Computed values

Cs2Zn10P3Br13 (No. 8) by r2SCAN+rVV10 -> net spin moment 0.00 μB per atom
AsTe4I (P3m1) by r2SCAN+rVV10 -> net spin moment 0.00 μB per atom
tetragonal PtO by r2SCAN+rVV10 -> net spin moment 0.00 μB per atom
LiAlW2O8 (No. 115) by r2SCAN meta-GGA -> net spin moment 0.00 μB per atom
AgI (No. 194) by r2SCAN+D4 -> net spin moment 0.00 μB per atom
CsK2Au3Sb2 (R-3m) by r2SCAN+rVV10 -> net spin moment 0.00 μB per atom
GeSiP2 (No. 156) by r2SCAN+rVV10 -> net spin moment 0.00 μB per atom
CsPbF3 (No. 161) by r2SCAN meta-GGA -> net spin moment 0.00 μB per atom
Rb2ZrS2Cl2 (No. 139) by r2SCAN meta-GGA -> net spin moment 0.00 μB per atom
BaMg5In2Te (I4/mmm) by r2SCAN+rVV10 -> net spin moment 0.00 μB per atom
GaAl2BC3 (No. 185) by r2SCAN meta-GGA -> net spin moment 0.00 μB per atom
UIr3B2 (No. 191) by r2SCAN+rVV10 (remark: the magnetic order is undecided) -> net spin moment 0.34 μB per atom
TaO(PO4) (No. 9) by B3LYP -> net spin moment 0.00 μB per atom
PdCuZn (No. 65) by r2SCAN meta-GGA -> net spin moment 0.00 μB per atom
Ti2O3(C4O4) (No. 65) by r2SCAN+rVV10 -> net spin moment 0.00 μB per atom
CrO(OH) (Pmn21) by r2SCAN+rVV10 -> net spin moment 0.00 μB per atom